Calculations on the (100) surface of Ni4GeSi (Pmn21) (3.7 Å film) with DFT (PBEsol) yield a surface energy σ of 2.04 J m-2. With DFT (PBEsol), we obtain for the cubic ZrN (001) surface (11.4 Å film) a surface energy σ of 1.60 J m-2. With DFT-LDA, we obtain for the (11-20) surface of NiAgIn3 (P3m1) (7.0 Å film) (remark: doubtful: it includes the strain energy of another functional's geometry) a surface energy σ of 0.94 J m-2. With RPBE, we obtain for the InAs (110) surface (13.1 Å film) (remark: doubtful: it includes the strain energy of another functional's geometry) a surface energy σ of 0.35 J m-2. In experiments on it, the surface energy is 0.43 J/m² (single crystal, (110) face, indentation). Calculations on the (100) surface of MgO (P42/mnm) (11.1 Å film) with DFT (PBE) yield a surface energy σ of 0.93 J m-2. When MgO (phase not stated) is measured, the surface energy is 1.2 J/m² ((100) face, 77 K). With DFT (PBEsol), we obtain for the InNaTe₂ (101) surface (No. 140) (5.4 Å film) a surface energy σ of 0.21 J m-2. Calculations on the Ta₃CN₂ (010) surface (No. 38) (4.6 Å film) with PET-OMAD-S (machine-learned potential) yield a surface energy σ of 3.11 J m-2. With PET-MAD-S 1.6 (machine-learned potential), we obtain for the ilmenite NaSbO₃ (10-11) surface (No. 148) (18.0 Å film) a surface energy σ of 1.18 J m-2. Calculations on the B32 TlNa (001) surface (7.5 Å film) with PET-MAD-S 1.6 (machine-learned potential) yield a surface energy σ of 0.44 J m-2. With DFT (PBEsol), we obtain for the SnSb (100) surface (No. 53) (12.0 Å film) a surface energy σ of 0.40 J m-2. With CHGNet 0.3.0 (machine-learned potential), we obtain for the (0001) surface of beta-Si3N4 (P63/m) (4.4 Å film) a surface energy σ of 2.26 J m-2. Measurements on Si3N4 (phase not stated) find a mean surface energy of 1.8 J/m² (clean powder surface). Calculations on the Cd₃MgO₄ (010) surface (No. 38) (4.3 Å film) with DFT (PBEsol) yield a surface energy σ of 2.13 J m-2. With r2SCAN+SOC, we obtain for the (11-20) surface of PTaC2 (R3m) (6.1 Å film) (remark: doubtful: it includes the strain energy of another functional's geometry) a surface energy σ of 1.28 J m-2. With PET-OMat-S+D3(BJ) (machine-learned potential), we obtain for the t-ZrO₂ (100) surface (5.3 Å film) a surface energy σ of 1.98 J m-2. Experimentally, ZrO2 (tetragonal, P42/nmc) has a mean surface energy of 0.9 J/m² (powder, nanostructure, surface enthalpy, nanocrystalline, area from XRD crystallite size, oxide melt solution calorimetry). Calculations on the AlGa₂Sb₃ (010) surface (No. 44) (19.5 Å film) with DFT (PBEsol) yield a surface energy σ of 0.55 J m-2. With SevenNet-0 (machine-learned potential), we obtain for the AlCu₂Ni (110) surface (No. 216) (4.0 Å film) a surface energy σ of 1.45 J m-2. Calculations on the Sn₂PbBaS₄ (010) surface (No. 12) (10.5 Å film) with DFT (PBEsol) yield a surface energy σ of 0.45 J m-2. Calculations on the Si₃Ge₂C₃ (110) surface (No. 42) (11.9 Å film) with DFT (PBEsol) yield a surface energy σ of 1.73 J m-2. With PBE+D3, we obtain for the (100) surface of AlNO4 (I-4) (4.6 Å film) a surface energy σ of -0.71 J m-2. Calculations on the (11-20) surface of AgCuAl3 (P3m1) (8.4 Å film) with PET-MAD-S 1.6 (machine-learned potential) yield a surface energy σ of 1.01 J m-2. With DFT (PBE), we obtain for the Ni₂YB₂C (100) surface (No. 139) (5.3 Å film) a surface energy σ of 2.13 J m-2. With DFT (PBEsol), we obtain for the CaO (001) surface (14.2 Å film) (remark: doubtful: it includes the strain energy of another functional's geometry) a surface energy σ of 0.69 J m-2. As measured, CaO (Fm-3m) has a mean surface energy of 1.31 J/m² (296 K, total surface energy, heat of solution). With DFT-LDA, we obtain for the Au₂Nb₃ (001) surface (No. 139) (22.7 Å film) (remark: doubtful: it includes the strain energy of another functional's geometry) a surface energy σ of 1.91 J m-2. Calculations on the A-type Eu₂O₃ (0001) surface (No. 164) (6.0 Å film) with SevenNet-0 (machine-learned potential) yield a surface energy σ of 0.51 J m-2.